First-principles data

* a-HfO₂/a-Al₂O₃ interface with a nearby oxygen vacancy, interface 1, depth 1.9 Å into a-HfO₂, 3 hafnium neighbors: HSE06 hybrid DFT (remark: one site in one model; the glass itself may hold the carrier; the defect moves or rebonds away from this site; a lower structure may be missing; this method missed its lab check) thermodynamic charge-state transition energy (+2/-2) measured from the valence band top of amorphous HfO₂ 4.60 eV, CTL (+2/-2) depth below the a-HfO₂ CBM 0.95 eV, thermodynamic charge-state transition energy (+2/-2) measured from the valence band top of amorphous Al₂O₃ 4.76 eV, CTL (+2/-2) depth below the a-Al₂O₃ CBM 0.68 eV
* tungsten on the hafnium site near the interface of a-HfO₂ on a-SiO₂, interface 2, depth 0.3 Å into a-HfO₂, 7 oxygen neighbors: TASK (remark: one site in one model; the same calculation in HSE06 missed its lab check) thermodynamic charge-state transition energy (0/-1) measured from the valence band top of amorphous HfO₂ 4.16 eV